Simulation summary

formula & space group & method & result \\
\hline
SmB₂C₂ & P4/mbm & DFT-r2SCAN & nearest-neighbour B–C distance 1.53 Å; nearest-neighbour Sm–C distance 2.74 Å \\
NiRh₂S₄ & Fd3̄m & DFT-r2SCAN & nearest-neighbour Ni–S distance 2.19 Å; nearest-neighbour Rh–S distance 2.37 Å \\
Ba₃Y₂WO₉ & P3̄m1 & DFT-r2SCAN & nearest-neighbour W–O distance 1.93 Å; nearest-neighbour Y–O distance 2.15 Å; nearest-neighbour Ba–O distance 2.90 Å \\
double perovskite NaHoNiWO₆ & - & r²SCAN+U & nearest-neighbour W–O distance 1.81 Å; nearest-neighbour Ni–O distance 2.05 Å; nearest-neighbour Ho–O distance 2.23 Å; nearest-neighbour Na–O distance 2.28 Å \\
Cu2SnSe2S & Cmc21 & DFT-r2SCAN & nearest-neighbour Cu–S distance 2.27 Å; nearest-neighbour Cu–Se distance 2.41 Å; nearest-neighbour Sn–S distance 2.53 Å \\
In₄Se₅S & C2/m & r²SCAN+rVV10 & nearest-neighbour In–Se distance 2.63 Å; nearest-neighbour In–S distance 2.79 Å \\
CaZrV₂O₈ & I4̄m2 & DFT-r2SCAN & nearest-neighbour V–O distance 1.70 Å; nearest-neighbour Zr–O distance 2.19 Å; nearest-neighbour Ca–O distance 2.29 Å \\
AuIrF₆ & P1̄ & r²SCAN+rVV10 & nearest-neighbour Ir–F distance 1.90 Å; nearest-neighbour Au–F distance 2.15 Å \\
monoclinic dilithium sulfate & - & DFT-r2SCAN & nearest-neighbour S–O distance 1.48 Å; nearest-neighbour Li–O distance 1.91 Å \\
NbAu₂ & P6/mmm & DFT-r2SCAN & first-neighbor distance r(Au–Au) 2.69 Å; first-neighbor distance r(Nb–Nb) 2.74 Å \\
CsK₂Yb(PO₄)₂ & P3̄m1 & DFT-r2SCAN & nearest-neighbour P–O distance 1.51 Å; nearest-neighbour Yb–O distance 2.21 Å; nearest-neighbour K–O distance 2.66 Å; nearest-neighbour Cs–O distance 3.23 Å \\
copper thiogallate & Pmn2₁ & DFT-r2SCAN & nearest-neighbour Ga–S distance 2.19 Å; nearest-neighbour Cu–S distance 2.27 Å \\